Within r2SCAN+rVV10, MnPS<sub>3</sub> [R-3] (at 600 K) is found to have a cubic-to-harmonic force ratio in percent at classical thermal displacements of 23, a 100 × τ<sub>4ph</sub>⁻¹/τ<sub>total</sub>⁻¹ for heat-carrying modes of 14 and a wave-like tunneling share of κ<sub>L</sub> in percent of 10.